Ba2 Bi1 Cu2 S5 in C2/m, (010) slab, slab thickness = 8.1 Å; PBEsol; electronic density of states near the Fermi level (within about 0.2 eV): 0.498 states/eV per atom
Co2 Cu5 in C2/m; optPBE-vdW; electronic density of states near the Fermi level (within about 0.2 eV): 0.651 states/eV per atom; spin polarization near EF: -49.17 %; maximum atom-resolved spin moment: 1.474 μB
Ir1 Sc1 Y1 Zn1 in F-43m, (110) slab, slab thickness = 9.5 Å; optB86b-vdW; electronic density of states near the Fermi level (within about 0.2 eV): 0.821 states/eV per atom
Au1 In1 Zr1 in P6_3/mmc, (11-20) slab, slab thickness = 9.6 Å; PBEsol; electronic density of states near the Fermi level (within about 0.2 eV): 0.594 states/eV per atom
Zr2VC in P63/mmc; HSE03; electronic density of states near the Fermi level (within about 0.2 eV): 0.634 states/eV per atom; spin polarization near EF: -6.57 %; maximum atom-resolved spin moment: 2.164 μB
Ru3 Sc2 Si3 Ti1 in Amm2, (010) slab, slab thickness = 17.4 Å; HSE12; electronic density of states near the Fermi level (within about 0.2 eV): 0.283 states/eV per atom
Co1 Sn4 in P4/nbm, (100) slab, slab thickness = 6.2 Å; r2SCAN+rVV10; electronic density of states near the Fermi level (within about 0.2 eV): 0.242 states/eV per atom; spin polarization near EF: 8.08 %; maximum atom-resolved spin moment: 1.047 μB
Au1 Ba2 La1 in P4mm, (110) slab, slab thickness = 11.1 Å; r2SCAN; electronic density of states near the Fermi level (within about 0.2 eV): 1.234 states/eV per atom